Computed values

[MACE-MPA-0 (machine-learned potential)] monoclinic ordered In₀.₅Ga₀.₅As₀.₂₅P₀.₅Sb₀.₂₅ in P2, monoclinic, biaxial ε_∥ = +1%, (100) plane (remark: without LO-TO splitting): highest Γ-point phonon frequency = 306 cm-1
[rev-vdW-DF2] tetragonal TiGeO₄ in I4̄m2, tetragonal, biaxial ε_∥ = +2.4%, (001) plane: computed band gap = 2.4 eV
[HSE06] hexagonal LaPt in P6₃/mmc, hexagonal: average volume per atom = 27 Å³/atom
[r²SCAN] orthorhombic TiSnTe₄ in P222₁, orthorhombic: density = 5.949 g/cm³, average nearest-neighbor distance = 2.802 Å, a-axis length = 6.999 Å, lattice parameter b = 8.591 Å, c-axis lattice parameter = 6.286 Å, ⟨d⟩ from the Te site to its 2 NNs = 2.795 Å
[MACE-MPA-0 (machine-learned potential)] B2 NiMn in Pm3̄m, cubic, +4.5% [111] uniaxial strain: frequency of the lowest Γ-point optical mode (negative values denote imaginary frequencies) = 184.3 cm-1
[r²SCAN] tetragonal ordered Sr₀.₇₅Ca₀.₂₅Br₂ in I4/mmm, tetragonal, +3% [001] uniaxial strain (remark: without LO-TO splitting): highest Γ-point phonon frequency = 152 cm-1
[HISS] ZrMoN in Pmn21: near-Fermi-level density of states (DOS, window half-width ≈ 0.2 eV) = 0.429 states/eV per atom
[r²SCAN] cubic Ca₃GaO in Pm3̄m, cubic, biaxial ε_∥ = +1.6%, (001) plane (remark: doubtful: the k-mesh, or the interpolation on it, may be too coarse): average volume per atom = 22 Å³/atom
[r²SCAN] rhombohedral ZnB₂SiO₆ in R3̄, rhombohedral: effective mass of electrons = 0.66 m₀
[PBEsol] rhombohedral perovskite LaAlO₃, -1% [112̄0] uniaxial strain: E_strained − E_unstrained = 0.613 meV atom⁻¹, uniaxial stress σ (positive in tension) = -1.939 GPa
[r2SCAN+SOC] triclinic ordered AgHgPSe₃.₅S₀.₅ in P1, triclinic (remark: doubtful: it includes the strain energy of another functional's geometry): ΔE_mix vs. Pc AgHgPS₄ and Pc AgHgPSe₄ = 2.191 meV atom⁻¹
[PBEsol] monoclinic ordered Ba₀.₂₅Sr₀.₇₅CdIn in Pm, monoclinic: bulk modulus K = 39 GPa
[r²SCAN] tetragonal HgSn₄SeTe₄ in I4mm, tetragonal: density = 6.792 g/cm³, average nearest-neighbor distance = 2.993 Å, a-axis length = 4.379 Å, c-axis lattice parameter = 32.25 Å, ⟨d⟩ from the Hg site to its 6 NNs = 3.173 Å
[EAM (force field)] orthorhombic TiAu₅ in Cmmm, orthorhombic (remark: without LO-TO splitting): highest Γ-point phonon frequency = 189 cm-1
[HSE06+D3] trigonal SeP₂O₆F₂ in P3̄, trigonal: average volume per atom = 13 Å³/atom
[rVV10] trigonal HfZrTiTe₆ in P312, trigonal: frequency of the lowest Γ-point optical mode (negative values denote imaginary frequencies) = 60.84 cm-1